orthorhombic MgCu2In2 (#59) was studied in r2SCAN, where its resistivity–mean free path product along the worst axis equals 18.8 ×10⁻¹⁶ Ω m².